Calculated properties

SrS (strontium monosulfide), (001)-oriented film, t ≈ 9 Å, outermost Sr atoms replaced with Ca / optB88-vdW / theoretical smallest direct gap: 2.615 eV